At the DFT (PBEsol) level, the (110) surface of Nb3Au (P4/mmm) (11.9 Å film) shows a vacuum work function of 4.53 eV.

At the EV93 level, PdPtCo$_{2}$Ge$_{2}$ (palladium platinum cobalt germanide) (P4mm) shows a density of states N(E) averaged over approximately E$_{F}$ ± 0.4 eV of 0.884 states/eV per atom, a spin polarization around the Fermi energy of -57.77 % and a maximum atom-resolved spin moment of 0.696 μ_B.

According to HSE06 hybrid DFT, a neutral vacancy on the selenium sublattice (V$_{\mathrm{Se}}$) (site 1 of 5) in Ta$_{2}$W$_{2}$S$_{3}$Se$_{5}$ (P3m1) (48-atom cell, chemical potentials of the pure elements) (remark: doubtful: it includes the strain energy of another functional's geometry) has a formation enthalpy of 3.51 eV.

According to r2SCAN meta-GGA, a (110) slab of K$_{2}$CuO$_{2}$ (potassium copper oxide) (film thickness ~11 Å, plane indexed on the ordered lattice) has a magnetic moment of 0.20 μB per atom.